Computed values

monoclinic hafnium dioxide, P-on-O substitution, P relaxed away from the three-coordinate oxygen site, resembling a vacancy–interstitial complex, +5 charge state by hybrid DFT (HSE06) => distance r(P–Hf) to the nearest Hf (counting atoms neighbouring P or its initial position) 2.55 Å, radial force constant for the shortest P–Hf contact (counting Hf atoms neighbouring P or its unrelaxed site) 10.8 eV/Å², interatomic distance between P and the 4th nearest of the oxygen atoms neighboring it or its starting position 2.68 Å, radial force constant for the 4th shortest P–O contact (counting O atoms neighbouring P or its unrelaxed site) -0.4 eV/Å², P–Hf distance for the 2nd nearest Hf atom among the neighbors of P and of its initial site 2.78 Å, k_stretch(P–Hf) for the 2nd nearest Hf neighbouring P or its starting site 6.1 eV/Å²